Calculated properties

Compound, Space group, Case, Functional, RPBE equilibrium volume [Å³/atom], Formation energy computed using the RPBE functional [eV atom⁻¹], Largest magnetic moment on any atom in GGA-RPBE [μB]
tetragonal MnFe₄CoRh₂, "P4mm, tetragonal", compare: elements, RPBE, 13.11, -0.082, 3.43